First-principles data

1. wurtzite ZnO(0001) surface hydroxylated with 5.6 OH/nm² at bridging sites, reaction MoO2Cl2 → MoO2Cl* + Cl*, simulation cell cross-section 1.08 nm²: r2SCAN+rVV10 (remark: other bonds change too; the polar slab has an unscreened field) Mo-O distance at the transition state (a bond that the reaction forms) 1.77 Å, Cl-Zn distance at the transition state (a bond that the reaction forms) 3.30 Å, Mo-Cl distance at the transition state (a bond that the reaction breaks) 3.15 Å, lower bound on the transition state's imaginary frequency 85 cm-1, zero-point correction to the transition-state energy (relative to the separated reactants) 0.07 eV
2. uncovered (0001) face of alpha-phase Al2O3, reaction MoCl5 → MoCl4* + Cl* (dissociative adsorption), periodic surface cell, 1.37 nm²: r2SCAN+rVV10 (remark: the saddle covers only part of the step) Mo-O distance at the transition state (a bond that the reaction forms) 1.78 Å, Cl-Al distance at the transition state (a bond that the reaction forms) 2.99 Å, Mo-Cl distance at the transition state (a bond that the reaction breaks) 2.39 Å, lower bound on the transition state's imaginary frequency 57 cm-1
3. bare (110) face of molybdenum, reaction MoOF4 → MoF4* + O*, simulation cell cross-section 1.12 nm²: r2SCAN+rVV10 Mo-O distance at the transition state (a bond that the reaction breaks) 2.59 Å, lower bound on the transition state's imaginary frequency 88 cm-1
4. Ru(0001) surface covered by a quarter monolayer of oxygen on hcp sites in a (2×2) pattern, reaction MoOCl4 → MoCl4* + O*, simulation cell cross-section 1.01 nm²: r2SCAN+rVV10 Mo-O distance at the transition state (a bond that the reaction breaks) 2.62 Å, lower bound on the transition state's imaginary frequency 217 cm-1
5. α-cristobalite SiO2(101) terminated by 4.9 non-geminal single silanol groups per nm², reaction O-SiMe3* + MoO2Cl2 → O-MoO2Cl* + SiMe3Cl (inhibitor's displacement; following O-H* + SiMe3(NMe2) → O-SiMe3* + HNMe2; the grafted Si is bonded to one O of the surface), periodic surface cell, 1.63 nm²: r2SCAN+rVV10 Mo-O distance at the transition state (a bond that the reaction forms) 2.08 Å, Si-Cl distance at the transition state (a bond that the reaction forms) 2.58 Å, Si-O distance at the transition state (a bond that the reaction breaks) 2.38 Å, Mo-Cl distance at the transition state (a bond that the reaction breaks) 2.52 Å, lower bound on the transition state's imaginary frequency 159 cm-1